Calculated properties

formula, functional, remark, E_f [eV per atom], experiment
3R-MoSe2, HSE06+D3(BJ), doubtful: it includes the strain energy of another functional's geometry, -0.74, "MoSe2 (P63/mmc): formation enthalpy = -234.4 kJ/mol (298 K, fluorine combustion calorimetry)"